ScHfTi2Sb2 (space group No. 107), (100) surface, 3.9 Å thick film
functional: r2SCAN meta-GGA
mean NN distance: 2.832 Å
slab thickness between the outermost nuclei: 3.359 Å
minimum interatomic distance: 2.767 Å

TaNb2Mo5 (space group I4/mmm), (100) surface, 9.0 Å film
functional: r2SCAN+SOC
electron work function: 4.5 eV

NiSbO4 (space group No. 109)
functional: HSE06 hybrid DFT
net spin moment: 0.2 μ_B/atom

ordered Sn0.25Ge0.75 (space group No. 122), (110) surface, H-capped slab of thickness 4.2 Å
functional: DFT (PBEsol)
ionization energy: 4.9 eV

BaHgSnS4 (space group Ama2), K substituting for Ba, 1 in 4
functional: HSE06 hybrid DFT
remark: doubtful: a missing or small moment may come from starting with too little spin, or none
substitutional energy: 4.3 eV

Y2ScAg (space group No. 123), (110) surface, 7.4 Å thick film
functional: r2SCAN meta-GGA
electron work function: 3.0 eV

Hf3Zr2S4Se6 (space group No. 8), ultrathin sheet, layer number N = 1
functional: r2SCAN+D3(BJ)+SOC
remark: doubtful: it includes the strain energy of another functional's geometry
heat of formation: -1.6 eV per atom

Tl2PtCl6 (space group Fm-3m), (111) surface, 22.4 Å film
functional: HSE06 hybrid DFT
ionization energy: 7.6 eV